HSE06 ΔSCF on r2SCAN+rVV10 geometries gives a C atom (in CO; bonded to O, and to C and Si of the surface) of reacted CO (turned into C2H3O (with CH3 from the slab, on Si)) on SiO2(101) (α-cristobalite, 4.9 Si–CH3 nm⁻²) (adsorbed at a surface density of 0.61 × 10¹⁴ per cm²) (remark: its lab check passed, but had no case like this; other products may be lower; less sure, as electrons probably drifted into a level that the hole pulls down) a core-level C 1s binding energy (from the vacuum level of the adsorbate-free surface, calibrated to one measured line) of 292.04 eV.